DFT results

compound & system & theory & remark & ¹⁷O quadrupolar coupling constant C_Q [MHz] & quadrupole asymmetry parameter η \\
\hline
low-density a-InGaZnO4 (ρ = 5.24 g/cm³) & O atom (bonded to 2 In and 2 Zn; 3.54 Å from the defect) at interstitial H (charge -1; as a hydroxyl; nearest metals Zn at 2.4 Å, In at 2.7 Å, Zn at 2.8 Å, In at 2.9 Å and In at 2.9 Å) & r2SCAN & such values missed their lab check; a learned potential made the glass; it may ionize in a larger cell; metals trap two of the electrons, and in HSE06 such forms are almost never as stable as charge +1; the sign means little, as η is near 1 & 1.77 & 0.90 \\